DFT results

| formula | symmetry | functional | remark | result |
|---|---|---|---|---|
| MgCuSb | #186 | PET-OMat-S (machine-learned potential) | - | elastic constant C<sub>44</sub> 21.40 GPa; Poisson's ratio (Voigt–Reuss–Hill average) 0.343; longitudinal sound velocity v<sub>l</sub> (polycrystalline) 4.011 km/s; transverse sound velocity v<sub>t</sub> of the polycrystalline aggregate 1.961 km/s; θ<sub>D</sub> from the mean sound velocity 241.7 K |
| LiNbO3-type ZnGeO3 | R3c | PBEsol | - | elastic constant C<sub>44</sub> 98.73 GPa; Poisson's ratio (Voigt–Reuss–Hill average) 0.285; longitudinal sound velocity v<sub>l</sub> (polycrystalline) 7.487 km/s; transverse sound velocity v<sub>t</sub> of the polycrystalline aggregate 4.104 km/s; θ<sub>D</sub> from the mean sound velocity 641.1 K |
| Ag<sub>2</sub>PbMnCl<sub>6</sub> | #148 | HSE06 | - | elastic constant C<sub>44</sub> 8.82 GPa; largest atomic spin magnetic moment 4.634 Bohr magnetons; Poisson's ratio (Voigt–Reuss–Hill average) 0.385; longitudinal sound velocity v<sub>l</sub> (polycrystalline) 3.176 km/s; transverse sound velocity v<sub>t</sub> of the polycrystalline aggregate 1.373 km/s; θ<sub>D</sub> from the mean sound velocity 154.6 K |
| Zn<sub>3</sub>Tl<sub>2</sub>Se<sub>6</sub> | #146 | PET-OMat-S+D3(BJ) (machine-learned potential) | - | elastic constant C<sub>44</sub> 14.32 GPa; frequency of the highest optical mode at Γ in the computed cell 231.8 cm-1; Poisson's ratio (Voigt–Reuss–Hill average) 0.292; longitudinal sound velocity v<sub>l</sub> (polycrystalline) 3.224 km/s; transverse sound velocity v<sub>t</sub> of the polycrystalline aggregate 1.746 km/s; θ<sub>D</sub> from the mean sound velocity 196.4 K |
| Pd2AgSn2 | P-3m1 | PET-OMat-S (machine-learned potential) | - | elastic constant C<sub>44</sub> 27.34 GPa; Poisson's ratio (Voigt–Reuss–Hill average) 0.381; longitudinal sound velocity v<sub>l</sub> (polycrystalline) 3.691 km/s; transverse sound velocity v<sub>t</sub> of the polycrystalline aggregate 1.620 km/s; θ<sub>D</sub> from the mean sound velocity 199.4 K |
| InAl3As2Sb2 | R3m | MACE-MPA-0+D3(BJ) (machine-learned potential) | - | elastic constant C<sub>44</sub> 21.77 GPa; Poisson's ratio (Voigt–Reuss–Hill average) 0.324; Vickers hardness predicted by an empirical model 3.769 GPa; longitudinal sound velocity v<sub>l</sub> (polycrystalline) 4.610 km/s; transverse sound velocity v<sub>t</sub> of the polycrystalline aggregate 2.354 km/s; θ<sub>D</sub> from the mean sound velocity 261.3 K |
| Ta5WRu4 | P4/mmm | PET-OMAD-S (machine-learned potential) | doubtful: the cell is unstable against strain in DFT | elastic constant C<sub>44</sub> 90.84 GPa; Poisson's ratio (Voigt–Reuss–Hill average) 0.378 |
| BaGePdSi2 | #107 | MACE-MPA-0 (machine-learned potential) | - | elastic constant C<sub>44</sub> 44.99 GPa; Poisson's ratio (Voigt–Reuss–Hill average) 0.290; longitudinal sound velocity v<sub>l</sub> (polycrystalline) 4.682 km/s; transverse sound velocity v<sub>t</sub> of the polycrystalline aggregate 2.547 km/s; θ<sub>D</sub> from the mean sound velocity 306.5 K |